Computed values

orthorhombic SnPbSeTe [Pmc21, #26]; HSE06; calculated bandgap energy: 0.7 eV
cubic WIr3 [Pm-3m, #221]; HSE06; calculated bandgap energy: 0.0 eV
monoclinic Tl2PdHgCl6 [C2/m, #12], shear strain of +1.5% between the [001] and [010] directions; B3PW91; calculated bandgap energy: 3.2 eV
orthorhombic TaNb2N [Cmmm, #65]; HSE06; calculated bandgap energy: 0.0 eV
Ti2AlN [P63/mmc], +1.12% shear strain between [0001] and [11-20]; PBEsol; calculated bandgap energy: 0.0 eV; vs experiment: unstrained Ti2AlN (MAX phase, P63/mmc): band gap = 0 eV (a metal, no gap)
monoclinic PbSi4C3Ge2 [Cm, #8]; HSE12 (remark: doubtful); calculated bandgap energy: 0.4 eV
monoclinic SnPt2S2Se4 [Cm, #8]; optB88-vdW; calculated bandgap energy: 0.2 eV
tetragonal NbSbP2O10 [P4mm, #99]; DD-r2SCANH; calculated bandgap energy: 4.6 eV